Computed values

compound; system; theory; remark; energy barrier for the surface reaction from the adsorbed initial state [eV]; E_TS − E(separately adsorbed products) [eV]; energy of the activated complex relative to the reactant in the gas phase [eV]
elementary step CH₃OH* → CH₂OH* + H* on the Ru(0001) surface precovered by 3.1 Me-amd nm⁻²; 1.59 nm² cell, Me-amd: N,N'-dimethylacetamidinate; rev-vdW-DF2; this method missed its lab check on clean surfaces' barriers; 0.79; 1.00; 0.49